compound  case  method  remark  result
an extra Y atom in amorphous W4N  relaxed from the largest voids, mean over sites  PBEsol on r²SCAN geometries  the same calculation in r2SCAN missed its lab check; a learned potential made the glass; single hops understate the barrier to diffusion  migration barrier of the lowest-energy single hop, relative to its starting site 2.70 eV; dissolution energy at the saddle point of the lowest-barrier hop, relative to bulk Y 2.91 eV
niobium interstitial in amorphous Pd80Si20  inserted into the largest voids, then relaxed, average over sites  RPBE on r²SCAN geometries  the same calculation in r2SCAN missed its lab check; a learned potential made the glass; other atoms move most in some hops; single hops understate the barrier to diffusion  migration barrier of the lowest-energy single hop, relative to its starting site 0.86 eV
beryllium interstitial in amorphous Ti37Al27C36  inserted into the largest voids, then relaxed, average over sites  PBEsol on r²SCAN geometries  the same calculation in r2SCAN missed its lab check; a learned potential made the glass; the glass settled further at some sites; some hops end in hardly any well; single hops understate the barrier to diffusion  migration barrier of the lowest-energy single hop, relative to its starting site 0.95 eV; dissolution energy at the saddle point of the lowest-barrier hop, relative to bulk Be 0.93 eV
an extra Ta atom in amorphous Ru50Ti50  relaxed from the largest voids, mean over sites  PBEsol on r²SCAN geometries  the same calculation in r2SCAN missed its lab check; a learned potential made the glass; single hops understate the barrier to diffusion  migration barrier of the lowest-energy single hop, relative to its starting site 1.10 eV
tin interstitial in amorphous Ti47N33O20  inserted into the largest voids, then relaxed, average over sites  DFT (r2SCAN)  this method missed its lab check; a learned potential made the glass; some hops end in hardly any well; other atoms move most in some hops; single hops understate the barrier to diffusion  migration barrier of the lowest-energy single hop, relative to its starting site 2.27 eV; dissolution energy at the saddle point of the lowest-barrier hop, relative to bulk Sn 4.24 eV
antimony interstitial in amorphous Ru50Ti50  inserted into the largest voids, then relaxed, average over sites  DFT (r2SCAN)  this method missed its lab check; a learned potential made the glass; single hops understate the barrier to diffusion  migration barrier of the lowest-energy single hop, relative to its starting site 0.89 eV
an extra Sb atom in amorphous Ta40W35Si25  relaxed from the largest voids, mean over sites  RPBE on r²SCAN geometries  the same calculation in r2SCAN missed its lab check; a learned potential made the glass; single hops understate the barrier to diffusion  migration barrier of the lowest-energy single hop, relative to its starting site 1.72 eV
palladium interstitial in amorphous Pd80Si20  inserted into the largest voids, then relaxed, average over sites  PBEsol on r²SCAN geometries  the same calculation in r2SCAN missed its lab check; a learned potential made the glass; some hops end in hardly any well; single hops understate the barrier to diffusion  migration barrier of the lowest-energy single hop, relative to its starting site 1.03 eV
an extra La atom in amorphous MoN  relaxed from the largest voids, mean over sites  RPBE on r²SCAN geometries  the same calculation in r2SCAN missed its lab check; a learned potential made the glass; some hops end in hardly any well; single hops understate the barrier to diffusion  migration barrier of the lowest-energy single hop, relative to its starting site 2.44 eV
an extra Sb atom in amorphous Cu50Zr50  relaxed from the largest voids, mean over sites  RPBE on r²SCAN geometries  the same calculation in r2SCAN missed its lab check; a learned potential made the glass; other atoms move most in some hops; single hops understate the barrier to diffusion  migration barrier of the lowest-energy single hop, relative to its starting site 0.92 eV
lanthanum interstitial in amorphous Ru37Ta37N26  inserted into the largest voids, then relaxed, average over sites  DFT (r2SCAN)  this method missed its lab check; a learned potential made the glass; other atoms move most in some hops; single hops understate the barrier to diffusion  migration barrier of the lowest-energy single hop, relative to its starting site 2.82 eV; dissolution energy at the saddle point of the lowest-barrier hop, relative to bulk La 3.27 eV
niobium interstitial in amorphous TiN  inserted into the largest voids, then relaxed, average over sites  DFT (r2SCAN)  this method missed its lab check; a learned potential made the glass; the glass settled further at some sites; some hops don't start from their lowest state; single hops understate the barrier to diffusion  migration barrier of the lowest-energy single hop, relative to its starting site 2.36 eV; dissolution energy at the saddle point of the lowest-barrier hop, relative to bulk Nb 2.72 eV
germanium interstitial in amorphous MoN  inserted into the largest voids, then relaxed, average over sites  DFT (r2SCAN)  this method missed its lab check; a learned potential made the glass; single hops understate the barrier to diffusion  migration barrier of the lowest-energy single hop, relative to its starting site 1.60 eV
zirconium interstitial in amorphous Ni50Ta50  inserted into the largest voids, then relaxed, average over sites  DFT (r2SCAN)  this method missed its lab check; a learned potential made the glass; single hops understate the barrier to diffusion  migration barrier of the lowest-energy single hop, relative to its starting site 1.71 eV
bismuth interstitial in amorphous Ni55W45  inserted into the largest voids, then relaxed, average over sites  DFT (r2SCAN)  this method missed its lab check; a learned potential made the glass; other atoms move most in some hops; single hops understate the barrier to diffusion  migration barrier of the lowest-energy single hop, relative to its starting site 1.87 eV
phosphorus interstitial in amorphous Ta50Si20N30  inserted into the largest voids, then relaxed, average over sites  DFT (r2SCAN)  this method missed its lab check; a learned potential made the glass; the glass settled further at some sites; single hops understate the barrier to diffusion  migration barrier of the lowest-energy single hop, relative to its starting site 1.40 eV; dissolution energy at the saddle point of the lowest-barrier hop, relative to bulk P 1.43 eV
titanium interstitial in amorphous Ta40W35Si25  inserted into the largest voids, then relaxed, average over sites  PBEsol on r²SCAN geometries  the same calculation in r2SCAN missed its lab check; a learned potential made the glass; other atoms move most in some hops; the glass settled further at some sites; single hops understate the barrier to diffusion  migration barrier of the lowest-energy single hop, relative to its starting site 1.13 eV; dissolution energy at the saddle point of the lowest-barrier hop, relative to bulk Ti 1.70 eV
zinc interstitial in amorphous W50Si20N30  inserted into the largest voids, then relaxed, average over sites  RPBE on r²SCAN geometries  the same calculation in r2SCAN missed its lab check; a learned potential made the glass; other atoms move most in some hops; some hops end in hardly any well; the glass settled further at some sites; single hops understate the barrier to diffusion  migration barrier of the lowest-energy single hop, relative to its starting site 1.43 eV; dissolution energy at the saddle point of the lowest-barrier hop, relative to bulk Zn 2.25 eV
lanthanum interstitial in amorphous TiB2  inserted into the largest voids, then relaxed, average over sites  PBEsol on r²SCAN geometries  the same calculation in r2SCAN missed its lab check; a learned potential made the glass; other atoms move most in some hops; single hops understate the barrier to diffusion  migration barrier of the lowest-energy single hop, relative to its starting site 3.22 eV; dissolution energy at the saddle point of the lowest-barrier hop, relative to bulk La 3.98 eV
an extra Ag atom in amorphous Ru72B28  relaxed from the largest voids, mean over sites  PBEsol on r²SCAN geometries  the same calculation in r2SCAN missed its lab check; a learned potential made the glass; single hops understate the barrier to diffusion  migration barrier of the lowest-energy single hop, relative to its starting site 2.09 eV
tin interstitial in amorphous Zr41Si11N48  inserted into the largest voids, then relaxed, average over sites  DFT (r2SCAN)  this method missed its lab check; a learned potential made the glass; other atoms move most in some hops; single hops understate the barrier to diffusion  migration barrier of the lowest-energy single hop, relative to its starting site 1.23 eV; dissolution energy at the saddle point of the lowest-barrier hop, relative to bulk Sn 2.46 eV
indium interstitial in amorphous Ru50Ti50  inserted into the largest voids, then relaxed, average over sites  DFT (r2SCAN)  this method missed its lab check; a learned potential made the glass; some hops end in hardly any well; single hops understate the barrier to diffusion  migration barrier of the lowest-energy single hop, relative to its starting site 1.12 eV
rhenium interstitial in amorphous Ru37Ta37N26  inserted into the largest voids, then relaxed, average over sites  DFT (r2SCAN)  this method missed its lab check; a learned potential made the glass; single hops understate the barrier to diffusion  migration barrier of the lowest-energy single hop, relative to its starting site 1.54 eV; dissolution energy at the saddle point of the lowest-barrier hop, relative to bulk Re 3.19 eV
yttrium interstitial in amorphous TiSi  inserted into the largest voids, then relaxed, average over sites  DFT (r2SCAN)  this method missed its lab check; a learned potential made the glass; single hops understate the barrier to diffusion  migration barrier of the lowest-energy single hop, relative to its starting site 2.31 eV; dissolution energy at the saddle point of the lowest-barrier hop, relative to bulk Y 2.35 eV